[r2SCAN] amorphous TiO₂ with one added Mo atom, in charge state +4, E_F = (E_VBM + E_CBM)/2, averaged over the most favourable site per cell (remark: not checked against measurements; a learned potential made the glass; charge or spin leaves the guest in some cells): heat of solution relative to bulk Mo = -3.88 eV, dissolution energy with respect to a free Mo atom = -9.50 eV
[DD-RSH-CAM] Pb₂ZrTiO₆ (R3m, No. 160), molybdenum replacing titanium (MoTi): nearest-neighbour Mo–O distance, charge state +2 = 1.80 Å, off-centre displacement of the Mo atom at charge +2 = 0.03 Å, nearest-neighbour Mo–O distance, charge state +1 = 1.76 Å, off-centre displacement of the Mo atom at charge +1 = 0.06 Å, nearest-neighbour Mo–O distance, charge state 0 = 1.95 Å, off-centre displacement of the Mo atom at charge 0 = 0.10 Å
[ωB97M-V//r2SCAN+rVV10] ZnEt2 adsorbed on fluorinated monoclinic HfO2(-111), with 18.3 F per nm², coverage 0.76 per nm², intact (remark: not checked against measurements; the surface is metastable, as it has a lower form; a bond of the surface opens): adsorption energy E_ads (negative = exothermic) = -0.63 eV
[PBEsol] wurtzite GaN with 12.5% Sr and 12.5% Ge on the cation sublattice, zero stress, single Ga₃₆Sr₆Ge₆N₄₈ SQS, monodomain state (remark: the same calculation in r2SCAN+rVV10 missed its lab check; the gap is narrow, which makes responses unsure): piezoelectric charge coefficient (d33) = 3.7 pm/V, piezoelectric charge coefficient (d31) = -1.7 pm/V, piezoelectric charge coefficient (d15) = -4.5 pm/V, effective d33,f of a film clamped by its substrate, along c = 2.57 pm/V
[transition-state theory on r2SCAN+rVV10] Si(100)-(2×1), with one H on each dimer atom, reaction RuCp2 → Ru(C5H5)* + C5H5* (with further changes of bonds, opening one of the surface's Si-Si bonds; RuCp2 = bis(cyclopentadienyl)ruthenium), 1.18 nm² cell, gas at 10 Pa (remark: this method missed its lab check on sticking probabilities; a higher saddle may lie on the way; other bonds change too; the product can fall back, so it assumes a further step that takes 1 s; the saddle covers only part of the step; with estimated vibrations): log₁₀ of the net reaction rate per surface site (s⁻¹) at 150 °C, side reactions ignored = -32.5, log₁₀ of the net reaction rate per surface site (s⁻¹) at 250 °C, side reactions ignored = -28.7, log₁₀ of the net reaction rate per surface site (s⁻¹) at 350 °C, side reactions ignored = -26.1, log₁₀ of the net reaction rate per surface site (s⁻¹) at 450 °C, side reactions ignored = -24.2
[ωB97M-V/C-PCM//B3LYP-D4] the aqueous oxidation of the Si-C bond of Si(OH)3-CH3 (a cluster model of a low-k organosilicate) by H2SO5, 3 further explicit waters, etchant at 1 mol/L, its parts already together, multistep oxidation (remark: this method missed its lab check; the change with temperature is unreliable; probably too high, as this functional overestimates saddles with a long O-O bond): log10 of the reaction rate per bond in 1/s from the Eyring equation at 80 °C with the preassociated etchant complex at 1 M = -13.6, log10 of the reaction rate per bond in 1/s from the Eyring equation at 130 °C with the preassociated etchant complex at 1 M = -11.6
[LAK on r2SCAN geometries] amorphous oxide with a metal composition of In:Ga:Zn = 4:2:3, Ga atom (neighbours O at 1.81, 1.83 and 1.85 Å; H at 1.64 Å; nearest metal Ga at 2.99 Å; 1.63 Å from the defect) at an O vacancy holding one H (charge +1; as H on metal; the missing O was bonded to 2 In and 1 Ga; nearest metals Ga at 1.6 Å, In at 2.1 Å, In at 2.9 Å, In at 3.1 Å and Ga at 3.2 Å) (remark: such values missed their lab check; a learned potential made the glass): ⁷¹Ga quadrupole coupling constant (C_Q) = 12.3 MHz, asymmetry parameter of the nuclear quadrupole interaction = 0.29
[r2SCAN+rVV10//rev-vdW-DF2] SiH₂OC(CH₃)(CHC(CH₃)(O))/Ir(111) (remark: the same calculation in rev-vdW-DF2 missed its lab check; a pose with a barely broken bond is lower; some starts fell apart, so it may be short-lived): E_f (vs. CH₄(g), H₂O(g), SiH₄(g), H₂(g)) = 2.48 eV